{"compound": "reaction Mo(N(CH3)2)4* → Mo(CH3NCH2)(N(CH3)2)3* + H* on Mo(110) precovered with 9.1 NH per nm²", "system": "cell cross-section 1.75 nm^2", "method": "harmonic transition-state theory on RPBE//rev-vdW-DF2", "remark": "the layer rearranges into a higher form than its reference, and a lower one may exist; may be too fast, as any rise to the separated fragments isn't counted; the reactant is unbound in this method, so this means little", "log10 k_fwd (s⁻¹) at 200 °C": 6.3, "log10 k_fwd (s⁻¹) at 300 °C": 7.4, "log10 k_fwd (s⁻¹) at 400 °C": 8.2}
{"compound": "loss of one H atom from adsorbed CH3 to the Ru(10-15) surface, leaving CH2* and H*", "method": "harmonic transition-state theory on optB88-vdW//rev-vdW-DF2", "remark": "the same calculation in rev-vdW-DF2 missed its lab check on barriers", "log10 k_fwd (s⁻¹) at 200 °C": 7.4, "log10 k_fwd (s⁻¹) at 300 °C": 8.3, "log10 k_fwd (s⁻¹) at 400 °C": 9.0, "log10 of the reverse reaction rate per site in s⁻¹ at unit coverages and 300 °C": 7.5}